Calculated properties

Ag2CdGeSe3Te (space group Cm) was studied in DFT-r2SCAN, where its ΔE_f equals -0.32 eV/atom. Within DFT-PBEsol, Pd6AgAl2 (space group Fmmm) is found to have a ΔE_f of -0.54 eV/atom. Within rVV10, RuPd3Ir2Si3 (space group Amm2) (remark: doubtful: it includes the strain energy of another functional's geometry) is found to have a ΔE_f of -0.39 eV/atom. Within DFT-r2SCAN, C16H4F6P2S2 (space group P-1) (remark: doubtful: it includes the strain energy of another functional's geometry) is found to have a ΔE_f of -0.36 eV/atom. Ti3InN (space group Pm-3m) was studied in PET-OMat-S+D3(BJ) (machine-learned potential), where its ΔE_f equals -0.97 eV/atom. Within DFT-r2SCAN, AuAl3In2Se8 (space group P-4) is found to have a ΔE_f of -0.77 eV/atom. Ca2TaPt4Si3 (space group P-4m2) was studied in MS2 (remark: doubtful: it includes the strain energy of another functional's geometry), where its ΔE_f equals -0.74 eV/atom. AuC4P3 (space group Ima2) was studied in r2SCAN+D3(BJ), where its ΔE_f equals 0.90 eV/atom. Within DFT (LDA), PbZn4S3Se2 (space group C2/m) (remark: doubtful: it includes the strain energy of another functional's geometry) is found to have a ΔE_f of -0.55 eV/atom. Within DFT-PBEsol, V3Rh2Pt (space group P4/mmm) is found to have a ΔE_f of -0.44 eV/atom. Within vdW-DF-C09, Mg3HgZnTe5 (space group R3m) (remark: doubtful: it includes the strain energy of another functional's geometry) is found to have a ΔE_f of -0.57 eV/atom. RhFeNi2O6 (space group R3) (ordered R3 structure with 50% unlike-atom pairs) was studied in vdW-DF2 (remark: doubtful: it includes the strain energy of another functional's geometry), where its ΔE_f equals -1.16 eV/atom. ZrSn2S6 (space group P-31m) was studied in MS2 (remark: doubtful: it includes the strain energy of another functional's geometry), where its ΔE_f equals -0.85 eV/atom. Ga2AlAs2Bi (space group P3m1) was studied in DFT-PBEsol, where its ΔE_f equals -0.14 eV/atom. Within PET-MAD-S 1.6 (machine-learned potential), VRu2Ga (space group P42/mmc) is found to have a ΔE_f of -0.46 eV/atom. Within DFT-r2SCAN, Hg2Cd3SSe4 (space group R3m) is found to have a ΔE_f of -0.54 eV/atom. C16H11ISe (space group P1) was studied in DFT (LDA) (remark: doubtful: it includes the strain energy of another functional's geometry), where its ΔE_f equals 0.12 eV/atom. WFe2Ni (space group P4/mmm) was studied in RPA@PBEsol (remark: doubtful: it includes the strain energy of another functional's geometry), where its ΔE_f equals 0.10 eV/atom. Cd2HgSe3 (space group I4/mmm) was studied in DFT (LDA) (remark: doubtful: it includes the strain energy of another functional's geometry), where its ΔE_f equals -0.32 eV/atom. MgZnLa2Ge2 (space group Immm) was studied in DFT-HSE06, where its ΔE_f equals -0.69 eV/atom. IrSn (space group Pm-3m) was studied in MS-B86bl (remark: doubtful: it includes the strain energy of another functional's geometry), where its ΔE_f equals 0.11 eV/atom. BaTa4S6 (space group P4/mmm) was studied in WC, where its ΔE_f equals -1.16 eV/atom. Cd2SnS2Te (space group P-3m1) was studied in DFT-r2SCAN, where its ΔE_f equals -0.48 eV/atom. Within PET-MAD-S 1.6 (machine-learned potential), RhAsS (space group Pmn21) is found to have a ΔE_f of -0.72 eV/atom. HfFeMg4 (space group F-43m) was studied in BLYP (remark: not the ground state; doubtful: it includes the strain energy of another functional's geometry), where its ΔE_f equals 0.41 eV/atom. Cs2GeTe2 (space group Ibam) was studied in DFT-PBEsol, where its ΔE_f equals -0.67 eV/atom. Within DFT-r2SCAN, Fe2AuCo2NiGa2 (space group P-4m2) (remark: doubtful: it relaxed to a cell whose proportions differ from the given one's by over 8%) is found to have a ΔE_f of -0.13 eV/atom. wolframite-type MgMoO4 was studied in DFT-r2SCAN, where its ΔE_f equals -2.54 eV/atom. As measured, MgMoO4 (C2/m) has a formation enthalpy of -1401.2 kJ/mol (298 K). LaMnP2 (space group R-3m) was studied in DFT-r2SCAN, where its ΔE_f equals -0.98 eV/atom. AuGa2Sb3As6 (space group P3m1) was studied in DFT (LDA) (remark: doubtful: it includes the strain energy of another functional's geometry), where its ΔE_f equals 0.10 eV/atom. Within PET-OMat-S (machine-learned potential), HfCo6Ge6 (space group P6/mmm) is found to have a ΔE_f of -0.31 eV/atom. CaCu2Sn2 (space group I4/mmm) was studied in DFT-HSE06 (remark: doubtful: it includes the strain energy of another functional's geometry), where its ΔE_f equals -0.30 eV/atom.